[r2SCAN meta-GGA] elemental tantalum (Im-3m, no. 229), under a constant hydrostatic pressure of 8 GPa, in tension along [100], other stresses relaxed, stress and strain counted from the hydrostatic state: shortest interatomic distance d(Ta–Ta) at the highest stress for pairs that were neighbours before straining = 2.89 Å, maximum Ta-Ta distance at maximum stress among pairs that are neighbors at zero strain = 3.80 Å